Relaxed structures from a DFT study of interstitial O near the interface of orthorhombic HfO2(100) on amorphous SiO2

They can include metastable forms and reference structures, such as a clean host or a free molecule. Learned potentials proposed many of the starting structures, and made any amorphous part.

A periodic cell (Hf50O175Si37, charge -2), relaxed in r2SCAN:
262
Lattice="11.2608 0 0 0.0512 11.2991 0 0 0 25.829" pbc="T T T"
O 9.625 7.987 0.026
O 6.667 1.097 0.084
O 2.872 6.023 0.115
O 11.128 10.205 0.06
O 4.921 7.623 0.192
O 9.246 1.891 0.299
O 0.342 6.8 0.327
O 7.205 8.852 0.302
O 4.812 4.138 0.39
O 2.412 10.917 0.382
Hf 9.082 4.128 0.931
Hf 2.36 1.822 0.964
Hf 1.11 4.998 0.995
Hf 3.523 9.313 1.093
Hf 6.763 10.736 1.24
Hf 5.825 2.778 1.314
Hf 4.586 5.871 1.288
Hf 11.189 8.589 1.268
Hf 8.167 7.367 1.404
Hf 10.36 0.571 1.483
O 4.198 1.538 1.748
O 10.878 3.724 1.833
O 6.552 6.116 1.779
O 8.676 10.693 1.751
O 1.824 8.45 1.873
O 0.922 1.053 2.442
O 2.002 3.344 2.443
O 7.633 3.334 2.367
O 5.304 10.023 2.379
O 8.86 5.564 2.529
O 3.107 5.522 2.579
O 4.11 7.837 2.587
O 9.809 7.905 2.578
O 6.435 1.032 2.699
O 10.905 10.194 2.733
O 0.683 6.124 2.903
O 5.251 3.901 2.99
O 3.009 10.638 3.019
O 9.757 1.696 3.078
O 7.403 8.458 3.1
Hf 4.597 0.475 3.607
Hf 0.251 2.822 3.603
Hf 7.001 5.064 3.581
Hf 2.378 7.29 3.612
Hf 9.078 9.561 3.925
Hf 7.914 1.885 3.994
Hf 3.425 4.047 3.997
Hf 10.258 6.242 4.001
Hf 5.536 8.437 3.966
Hf 1.227 10.79 3.971
O 5.511 6.254 4.223
O 3.466 1.932 4.418
O 10.27 4.206 4.514
O 1.165 8.726 4.457
O 8.138 11.261 4.472
O 0.502 1.246 4.993
O 9.686 7.917 5.043
O 5.169 10.265 5.005
O 7.249 3.589 5.057
O 2.749 5.77 5.077
O 8.338 5.834 5.127
O 3.691 8.084 5.123
O 1.655 3.508 5.203
O 6.131 1.342 5.297
O 10.63 10.31 5.323
O 7.866 9.268 5.643
O 4.586 4.173 5.731
O 0.232 6.442 5.71
O 2.505 11.014 5.688
O 9.142 2.08 5.763
O 6 7.9 5.925
Hf 2.32 1.761 6.231
Hf 4.613 6.341 6.187
Hf 9.057 4.119 6.281
Hf 0.067 8.555 6.264
Hf 6.906 10.944 6.261
Hf 7.915 7.422 6.515
Hf 10.321 0.66 6.603
Hf 1.405 5.09 6.637
Hf 3.706 9.601 6.572
Hf 5.841 2.912 6.664
O 6.375 5.833 7.086
O 1.916 8.53 7.127
O 4.114 1.714 7.163
O 10.9 3.962 7.161
O 8.644 11.023 7.334
O 0.851 1.132 7.557
O 5.453 10.223 7.619
O 7.664 3.402 7.735
O 3.181 5.649 7.676
O 9.858 7.966 7.65
O 8.751 5.698 7.794
O 11.008 10.183 7.812
O 2.012 3.37 7.917
O 4.242 7.967 7.873
O 6.49 1.191 7.969
O 0.77 6.238 8.334
O 7.484 8.514 8.326
O 3.096 10.764 8.349
O 9.79 1.774 8.472
O 5.248 3.839 8.492
Hf 2.494 7.398 8.835
Hf 9.217 9.705 8.825
Hf 4.726 0.649 8.914
Hf 0.202 2.898 8.919
Hf 6.93 5.166 8.901
Hf 10.16 6.435 9.13
Hf 1.242 10.788 9.101
Hf 7.926 1.904 9.317
Hf 3.424 4.035 9.321
Hf 5.677 8.687 9.26
O 5.68 6.572 9.662
O 1.225 8.735 9.653
O 10.291 4.351 9.815
O 3.53 1.951 9.98
O 8.263 11.212 10.015
O 0.682 1.226 10.063
O 2.73 5.826 10.244
O 9.556 8.161 10.233
O 5.147 10.444 10.229
O 10.683 10.355 10.327
O 7.291 3.686 10.41
O 8.39 5.963 10.371
O 3.879 8.178 10.545
O 6.174 1.451 10.621
O 1.606 3.545 10.61
O 11.269 6.564 10.994
O 6.958 8.913 10.969
O 4.64 4.294 11.063
O 2.274 10.809 11.104
O 9.128 2.209 11.162
Hf 4.463 6.386 11.414
Hf 0.137 8.652 11.403
Hf 2.179 1.552 11.472
Hf 9.032 4.269 11.455
Hf 9.92 0.402 11.645
Hf 6.722 10.928 11.643
Hf 1.238 5.277 11.81
Hf 8.216 7.542 11.81
Hf 5.909 3.036 12.073
O 6.38 6.332 12.143
O 1.812 8.225 12.31
Hf 3.351 9.472 12.264
O 10.83 3.998 12.488
O 0.284 1.48 12.576
O 8.439 11.036 12.613
O 3.013 5.804 12.807
O 3.467 1.01 12.945
O 9.882 8.16 12.869
O 10.978 10.302 12.908
O 8.779 5.787 12.961
O 6.09 1.261 13.123
O 5.169 10.349 13.058
O 1.911 3.274 13.231
O 7.469 3.775 13.214
O 4.619 7.706 13.166
Si 0.297 2.872 13.365
O 7.297 8.233 13.548
O 4.557 3.413 13.586
Si 6.104 7.195 13.556
Si 4.784 0.507 13.75
O 0.801 5.849 13.754
Si 10.324 9.27 13.983
Si 7.818 5.127 14.11
O 2.739 9.857 14.167
Si 2.282 6.119 14.289
Si 3.168 3.505 14.35
O 6.486 5.975 14.606
O 11.025 2.707 14.838
O 0.321 8.729 14.833
O 9.192 9.614 15.098
O 2.888 4.88 15.151
O 2.544 7.426 15.185
Si 1.903 8.92 15.155
O 4.748 0.667 15.389
O 2.839 2.35 15.455
O 8.71 4.966 15.455
O 0.399 0.309 15.941
Si 11.056 1.784 16.154
Si 4.08 1.822 16.337
O 9.492 7.356 16.426
O 5.032 3.146 16.517
O 9.502 1.585 16.564
Si 9.2 8.951 16.584
Si 9.398 5.767 16.687
O 1.823 9.528 16.689
O 10.801 5.031 17.043
Si 0.585 10.475 17.117
O 0.575 2.643 17.285
O 7.477 3.078 17.286
O 7.77 9.16 17.382
O 10.43 9.682 17.373
Si 6.015 3.576 17.721
Si 8.682 2.173 17.818
O 3.657 1.4 17.858
Si 11.068 3.815 18.094
O 6.066 5.152 18.121
O 8.609 5.555 18.07
O 0.835 0.034 18.467
O 8.056 0.941 18.641
O 9.715 3.096 18.673
Si 7.068 8.91 18.848
O 5.551 2.744 19.028
Si 7.316 5.801 18.965
O 5.458 9.068 19.148
O 7.295 7.374 19.24
Si 4.233 1.856 19.324
O 0.686 4.319 19.326
O 1.301 6.894 19.66
O 7.801 9.92 19.876
Si 0.348 10.945 19.941
Si 8.428 0.079 19.95
O 0.581 9.365 20.005
O 4.681 0.543 20.127
O 10.055 11.248 20.075
O 3.284 2.675 20.373
O 7.457 5.069 20.39
Si 1.165 5.436 20.36
O 3.101 8.719 20.408
Si 1.56 8.231 20.544
Si 4.71 8.79 20.587
O 2.625 5.103 20.929
O 1.017 0.459 21.115
O 7.933 0.89 21.227
O 5.075 4.366 21.185
O 5.239 7.442 21.31
Si 3.565 3.909 21.431
O 0.162 5.544 21.629
Si 4.676 0.185 21.715
Si 6.578 4.627 21.673
O 5.099 9.923 21.682
O 1.043 7.962 22.056
O 7.229 3.27 22.228
O 3.251 0.401 22.375
Si 7.226 1.677 22.412
O 5.722 1.102 22.535
Si 1.682 0.668 22.565
O 6.507 5.774 22.812
Si 0.439 6.64 22.808
Si 5.478 7.031 22.871
O 3.384 3.671 23.023
O 1.397 2.159 23.124
O 4.077 6.701 23.578
O 8.096 1.407 23.747
O 10.349 6.796 23.663
O 6.185 8.222 23.731
O 1.184 10.899 23.658
O 1.62 6.225 23.801
Si 2.507 2.857 24.139
Si 2.824 6.975 24.617
O 3.293 1.721 24.942
O 2.663 8.501 25.101
Si 7.896 1.935 25.245
Si 5.851 8.677 25.238
Si 10.152 6.453 25.262
Si 1.094 11.063 25.256
O 1.867 3.58 25.49
O 10.653 4.809 25.494
O 7.412 3.438 25.567
O 5.165 10.102 25.581
O 0.538 1.23 25.764
O 8.599 5.895 25.77

A periodic cell (Hf50O175Si37, charge -1, net moment 1 μB), relaxed in r2SCAN:
262
Lattice="11.2608 0 0 0.0512 11.2991 0 0 0 25.829" pbc="T T T"
O 9.617 7.992 0.017
O 6.666 1.101 0.092
O 2.862 6.027 0.122
O 11.122 10.222 0.063
O 4.912 7.634 0.186
O 9.24 1.894 0.307
O 0.327 6.796 0.33
O 7.199 8.852 0.303
O 4.817 4.14 0.397
O 2.409 10.92 0.375
Hf 9.074 4.128 0.937
Hf 2.365 1.83 0.956
Hf 1.094 4.988 0.973
Hf 3.508 9.3 1.05
Hf 11.187 8.591 1.246
Hf 6.763 10.735 1.232
Hf 5.831 2.782 1.321
Hf 4.581 5.875 1.276
Hf 8.167 7.374 1.406
Hf 10.365 0.583 1.475
O 4.199 1.549 1.757
O 10.87 3.722 1.837
O 6.536 6.154 1.812
O 8.681 10.687 1.767
O 1.813 8.459 1.875
O 0.92 1.055 2.444
O 7.633 3.337 2.38
O 2.002 3.355 2.439
O 5.294 10.028 2.362
O 8.848 5.572 2.543
O 3.128 5.532 2.594
O 4.094 7.841 2.569
O 9.819 7.904 2.571
O 6.44 1.024 2.702
O 10.903 10.193 2.737
O 0.692 6.126 2.914
O 5.257 3.914 3.006
O 3.009 10.65 3.033
O 9.754 1.685 3.088
O 7.421 8.507 3.106
Hf 4.588 0.49 3.603
Hf 0.255 2.826 3.602
Hf 6.999 5.07 3.596
Hf 2.375 7.291 3.605
Hf 5.525 8.473 3.897
Hf 9.108 9.592 3.872
Hf 7.911 1.874 3.993
Hf 3.421 4.058 4
Hf 10.258 6.247 4.002
Hf 1.231 10.802 3.971
O 5.524 6.284 4.269
O 3.467 1.946 4.428
O 10.28 4.204 4.514
O 1.19 8.734 4.473
O 8.116 11.229 4.497
O 0.5 1.254 5.001
O 9.656 7.948 5.038
O 5.174 10.275 5.001
O 7.251 3.586 5.058
O 2.742 5.791 5.087
O 8.37 5.81 5.149
O 3.763 8.082 5.141
O 1.658 3.521 5.204
O 6.112 1.366 5.288
O 10.623 10.31 5.315
O 4.585 4.207 5.744
O 0.213 6.456 5.718
O 7.797 9.262 5.737
O 2.497 11.028 5.692
O 9.129 2.061 5.763
O 6.22 7.97 5.801
Hf 2.316 1.779 6.241
Hf 4.598 6.355 6.201
Hf 9.069 4.09 6.282
Hf 0.077 8.564 6.264
Hf 6.86 11.013 6.299
Hf 10.326 0.655 6.608
Hf 1.397 5.099 6.642
Hf 8.021 7.356 6.566
Hf 3.69 9.629 6.575
Hf 5.83 2.929 6.666
O 6.382 5.918 7.092
O 1.931 8.531 7.122
O 4.116 1.716 7.168
O 10.906 3.956 7.161
O 8.643 10.985 7.3
O 0.854 1.13 7.567
O 9.873 7.95 7.647
O 5.449 10.22 7.618
O 7.648 3.413 7.731
O 3.185 5.654 7.667
O 8.765 5.68 7.809
O 4.284 7.953 7.821
O 11.006 10.179 7.81
O 2.011 3.375 7.916
O 6.494 1.191 7.958
O 0.784 6.239 8.338
O 7.499 8.483 8.346
O 3.097 10.759 8.355
O 9.78 1.771 8.457
O 5.247 3.863 8.482
Hf 2.518 7.403 8.834
Hf 9.209 9.7 8.839
Hf 4.725 0.652 8.932
Hf 0.205 2.891 8.927
Hf 6.931 5.172 8.912
Hf 1.24 10.783 9.111
Hf 10.182 6.421 9.154
Hf 7.928 1.913 9.33
Hf 3.422 4.031 9.332
Hf 5.691 8.677 9.265
O 1.224 8.726 9.643
O 5.675 6.568 9.662
O 10.294 4.344 9.818
O 3.524 1.949 9.979
O 8.256 11.213 9.989
O 0.666 1.221 10.073
O 2.729 5.824 10.239
O 9.568 8.152 10.23
O 5.151 10.439 10.226
O 10.681 10.348 10.327
O 7.29 3.689 10.409
O 8.392 5.958 10.375
O 3.879 8.174 10.512
O 6.168 1.451 10.609
O 1.607 3.538 10.611
O 11.271 6.554 11.003
O 6.965 8.914 10.964
O 4.639 4.293 11.059
O 2.267 10.806 11.1
O 9.126 2.204 11.155
Hf 4.457 6.386 11.414
Hf 0.144 8.647 11.408
Hf 2.175 1.548 11.484
Hf 9.029 4.267 11.468
Hf 9.938 0.402 11.649
Hf 6.724 10.927 11.643
Hf 1.242 5.268 11.824
Hf 8.221 7.54 11.817
Hf 5.904 3.037 12.084
O 6.377 6.334 12.137
O 1.829 8.212 12.292
Hf 3.356 9.473 12.269
O 10.829 3.991 12.493
O 0.288 1.477 12.584
O 8.447 11.031 12.595
O 3.021 5.794 12.811
O 3.475 0.998 12.936
O 9.887 8.158 12.867
O 10.986 10.294 12.906
O 8.775 5.787 12.964
O 6.095 1.258 13.115
O 4.618 7.716 13.147
O 5.179 10.346 13.056
O 1.909 3.27 13.235
O 7.468 3.778 13.21
Si 0.295 2.868 13.38
O 7.295 8.235 13.541
O 4.553 3.404 13.582
Si 6.1 7.199 13.55
Si 4.791 0.502 13.752
O 0.809 5.844 13.758
Si 10.332 9.263 13.988
Si 7.813 5.129 14.117
O 2.739 9.852 14.157
Si 2.291 6.111 14.297
Si 3.168 3.496 14.359
O 6.476 5.977 14.599
O 11.016 2.695 14.847
O 0.334 8.712 14.822
O 9.202 9.608 15.099
O 2.893 4.871 15.157
O 2.563 7.423 15.177
Si 1.912 8.912 15.155
O 4.754 0.664 15.385
O 2.839 2.334 15.452
O 8.702 4.965 15.457
O 0.399 0.299 15.944
Si 11.047 1.769 16.165
Si 4.082 1.815 16.34
O 9.496 7.35 16.42
O 5.026 3.145 16.512
O 9.494 1.565 16.571
Si 9.206 8.944 16.589
Si 9.398 5.763 16.691
O 1.835 9.521 16.682
O 10.797 5.017 17.037
Si 0.596 10.463 17.119
O 0.568 2.628 17.292
O 7.471 3.078 17.27
O 7.778 9.155 17.386
O 10.444 9.668 17.373
Si 6.012 3.578 17.714
Si 8.668 2.168 17.816
O 3.661 1.389 17.857
Si 11.058 3.805 18.095
O 6.067 5.154 18.114
O 8.611 5.557 18.074
O 0.862 0.009 18.471
O 8.023 0.949 18.644
O 9.701 3.091 18.669
Si 7.068 8.909 18.851
O 5.547 2.748 19.022
Si 7.314 5.801 18.965
O 5.457 9.068 19.146
O 7.292 7.373 19.245
Si 4.235 1.854 19.322
O 0.675 4.312 19.326
O 1.28 6.891 19.66
Si 8.422 0.083 19.943
O 7.8 9.921 19.879
Si 0.342 10.942 19.938
O 0.554 9.361 20.038
O 10.052 11.267 20.033
O 4.689 0.546 20.13
O 3.279 2.672 20.367
O 7.453 5.064 20.389
Si 1.152 5.432 20.356
O 3.088 8.718 20.39
Si 1.55 8.226 20.545
Si 4.697 8.787 20.577
O 2.613 5.102 20.928
O 1.003 0.464 21.114
O 7.947 0.886 21.235
O 5.066 4.37 21.174
O 5.22 7.436 21.305
Si 3.558 3.909 21.418
O 0.151 5.534 21.629
Si 4.674 0.18 21.714
Si 6.569 4.623 21.666
O 5.077 9.914 21.682
O 1.061 7.943 22.067
O 7.213 3.264 22.228
O 3.247 0.411 22.373
Si 7.224 1.672 22.409
O 5.727 1.082 22.542
Si 1.677 0.671 22.555
O 6.494 5.768 22.81
Si 0.433 6.627 22.804
Si 5.468 7.026 22.86
O 3.384 3.671 23.016
O 1.393 2.157 23.13
O 4.067 6.702 23.58
O 10.342 6.79 23.662
O 6.182 8.213 23.724
O 1.181 10.902 23.655
O 8.095 1.413 23.751
O 1.602 6.203 23.814
Si 2.509 2.859 24.127
Si 2.81 6.963 24.608
O 3.296 1.732 24.947
O 2.641 8.491 25.099
Si 7.892 1.939 25.244
Si 5.851 8.679 25.224
Si 1.09 11.075 25.247
Si 10.139 6.453 25.256
O 1.865 3.584 25.483
O 10.638 4.805 25.494
O 7.408 3.441 25.58
O 5.167 10.105 25.569
O 0.539 1.241 25.766
O 8.59 5.898 25.785

A periodic cell (Hf50O175Si37, charge -1, net moment 1 μB), relaxed in r2SCAN:
262
Lattice="11.2608 0 0 0.0512 11.2991 0 0 0 25.829" pbc="T T T"
O 11.155 10.231 0.029
O 6.706 1.086 0.128
O 2.872 6.024 0.151
O 4.931 7.652 0.214
O 7.237 8.866 0.24
O 9.272 1.927 0.287
O 0.339 6.783 0.314
O 4.853 4.16 0.397
O 2.438 10.93 0.373
Hf 2.391 1.847 0.934
Hf 9.065 4.142 0.936
Hf 1.087 4.976 0.951
Hf 3.543 9.319 1.105
Hf 11.251 8.59 1.196
Hf 5.867 2.808 1.339
Hf 4.617 5.883 1.288
Hf 6.805 10.699 1.254
Hf 10.418 0.627 1.429
Hf 8.193 7.404 1.389
O 8.754 10.726 1.733
O 4.218 1.608 1.753
O 10.85 3.724 1.83
O 6.56 6.194 1.847
O 1.858 8.421 1.877
O 0.943 1.103 2.429
O 7.662 3.344 2.393
O 1.987 3.403 2.391
O 5.314 10.059 2.39
O 9.882 7.919 2.542
O 3.19 5.579 2.633
O 8.862 5.61 2.556
O 6.459 1.035 2.706
O 4.162 7.889 2.651
O 10.985 10.207 2.672
O 0.721 6.124 2.935
O 7.47 8.66 2.945
O 5.277 4.011 3.009
O 3.018 10.666 2.984
O 9.763 1.653 3.091
Hf 4.595 0.517 3.588
Hf 0.23 2.86 3.607
Hf 7.044 5.117 3.626
Hf 2.438 7.309 3.623
Hf 9.216 9.687 3.715
Hf 7.914 1.856 4.008
Hf 3.37 4.035 3.959
Hf 10.278 6.293 4.006
Hf 5.639 8.571 3.982
Hf 1.267 10.86 3.965
O 3.393 1.92 4.374
O 5.787 6.472 4.446
O 10.259 4.242 4.505
O 1.271 8.767 4.478
O 8.103 11.141 4.499
O 0.501 1.3 4.99
O 7.279 3.593 5.036
O 9.592 8.101 5.017
O 5.053 10.336 4.994
O 2.734 5.813 5.1
O 1.622 3.554 5.188
O 8.415 5.88 5.203
O 10.681 10.365 5.233
O 6.149 1.356 5.291
O 3.962 8.049 5.267
O 7.103 8.939 5.543
O 9.135 2.068 5.749
O 4.459 4.08 5.68
O 0.18 6.51 5.718
O 2.433 11.037 5.712
Hf 2.312 1.805 6.241
Hf 4.575 6.193 6.245
Hf 0.105 8.63 6.233
Hf 9.025 4.121 6.29
Hf 6.842 10.922 6.254
Hf 10.332 0.665 6.577
Hf 8.173 7.523 6.556
Hf 3.628 9.626 6.607
Hf 5.831 2.939 6.69
Hf 1.364 5.118 6.657
O 6.182 5.148 6.994
O 4.119 1.68 7.126
O 6.213 7.186 7.076
O 1.885 8.5 7.123
O 8.677 10.83 7.139
O 10.859 3.991 7.166
O 0.841 1.167 7.557
O 9.931 7.95 7.632
O 5.416 10.173 7.562
O 3.179 5.616 7.707
O 7.729 3.341 7.788
O 8.627 5.754 7.814
O 11.047 10.203 7.78
O 6.527 1.126 7.928
O 1.982 3.378 7.909
O 4.11 8.061 7.974
O 0.753 6.204 8.354
O 7.609 8.683 8.352
O 3.076 10.808 8.359
O 9.774 1.681 8.454
O 5.219 3.611 8.604
Hf 9.26 9.764 8.85
Hf 4.737 0.659 8.91
Hf 0.179 2.866 8.919
Hf 6.888 5.093 8.93
Hf 2.464 7.387 8.905
Hf 1.247 10.8 9.125
Hf 10.14 6.4 9.158
Hf 5.731 8.61 9.161
Hf 7.911 1.895 9.338
Hf 3.392 3.98 9.378
O 5.64 6.495 9.63
O 1.211 8.746 9.66
O 10.244 4.319 9.797
O 3.485 1.902 9.995
O 8.268 11.203 9.975
O 0.659 1.222 10.082
O 5.205 10.395 10.118
O 9.566 8.154 10.215
O 2.713 5.803 10.272
O 7.265 3.682 10.434
O 8.377 5.946 10.386
O 10.698 10.36 10.352
O 6.154 1.422 10.601
O 1.585 3.528 10.614
O 3.88 8.144 10.594
O 11.244 6.534 10.995
O 6.933 8.856 10.956
O 4.612 4.262 11.094
O 2.27 10.787 11.129
O 9.107 2.192 11.163
Hf 4.447 6.362 11.444
Hf 0.111 8.638 11.417
Hf 2.163 1.524 11.509
Hf 9.015 4.258 11.479
Hf 6.691 10.87 11.603
Hf 9.913 0.391 11.669
Hf 1.228 5.264 11.836
Hf 8.203 7.529 11.817
Hf 5.894 3.009 12.102
O 6.368 6.32 12.143
O 1.779 8.168 12.309
Hf 3.326 9.412 12.282
O 10.82 3.976 12.489
O 0.267 1.462 12.599
O 8.415 10.978 12.566
O 3.004 5.777 12.833
O 9.871 8.141 12.874
O 10.963 10.281 12.922
O 3.466 1.013 12.962
O 8.767 5.769 12.971
O 5.141 10.328 13.013
O 6.091 1.224 13.107
O 1.902 3.252 13.241
O 7.466 3.755 13.221
O 4.606 7.676 13.201
Si 0.285 2.859 13.385
O 4.557 3.393 13.607
Si 6.096 7.173 13.569
O 7.286 8.215 13.552
Si 4.783 0.48 13.744
O 0.79 5.815 13.775
Si 10.313 9.244 13.999
Si 7.815 5.107 14.127
O 2.724 9.812 14.174
Si 2.271 6.082 14.319
Si 3.162 3.471 14.368
O 6.479 5.949 14.611
O 0.311 8.694 14.838
O 11.011 2.693 14.854
O 9.181 9.596 15.106
O 2.874 4.84 15.174
O 2.531 7.391 15.208
Si 1.89 8.883 15.174
O 4.76 0.634 15.38
O 2.84 2.306 15.459
O 8.71 4.949 15.464
O 0.397 0.287 15.943
Si 11.048 1.759 16.167
Si 4.093 1.789 16.335
O 9.489 7.341 16.425
O 5.033 3.124 16.506
O 9.495 1.551 16.574
Si 9.191 8.933 16.595
Si 9.4 5.753 16.696
O 1.815 9.499 16.698
O 10.801 5.011 17.043
Si 0.581 10.453 17.12
O 0.569 2.618 17.294
O 7.479 3.074 17.262
O 7.765 9.142 17.394
O 10.426 9.664 17.378
Si 6.018 3.57 17.705
Si 8.668 2.16 17.814
O 3.679 1.363 17.855
Si 11.06 3.795 18.096
O 6.072 5.146 18.112
O 8.615 5.552 18.081
O 0.849 0.001 18.469
O 8.017 0.943 18.642
O 9.702 3.081 18.67
Si 7.059 8.899 18.859
O 5.559 2.743 19.015
Si 7.316 5.793 18.969
O 5.447 9.055 19.15
Si 4.252 1.842 19.314
O 0.677 4.299 19.329
O 7.286 7.364 19.258
O 1.268 6.886 19.656
Si 8.412 0.081 19.945
O 7.785 9.921 19.884
Si 0.33 10.934 19.936
O 0.536 9.353 20.044
O 10.042 11.261 20.038
O 4.723 0.543 20.126
Si 1.161 5.424 20.349
O 3.29 2.662 20.351
O 7.461 5.055 20.393
O 3.074 8.722 20.378
Si 1.54 8.221 20.54
Si 4.681 8.78 20.577
O 2.634 5.103 20.895
O 1.002 0.461 21.101
O 7.947 0.895 21.234
O 5.078 4.361 21.164
O 5.186 7.425 21.311
Si 3.568 3.905 21.395
O 0.181 5.512 21.639
Si 4.687 0.178 21.708
Si 6.574 4.622 21.67
O 5.065 9.907 21.682
O 1.071 7.931 22.066
O 7.212 3.266 22.246
O 3.257 0.434 22.347
Si 7.229 1.671 22.416
Si 1.687 0.676 22.533
O 5.737 1.069 22.552
O 6.489 5.773 22.808
Si 0.45 6.615 22.806
Si 5.452 7.023 22.865
O 3.383 3.676 22.993
O 1.393 2.159 23.111
O 4.07 6.688 23.612
O 10.349 6.777 23.648
O 1.219 10.897 23.635
O 6.154 8.226 23.715
O 8.099 1.409 23.757
O 1.61 6.206 23.834
Si 2.512 2.862 24.102
Si 2.814 6.965 24.639
O 3.307 1.741 24.924
O 2.645 8.494 25.125
Si 10.143 6.449 25.242
Si 5.853 8.692 25.22
Si 1.135 11.073 25.226
Si 7.904 1.933 25.251
O 1.872 3.59 25.457
O 10.634 4.8 25.484
O 7.406 3.434 25.588
O 5.18 10.116 25.604
O 0.576 1.245 25.732
O 8.591 5.906 25.775
O 9.646 7.996 25.826
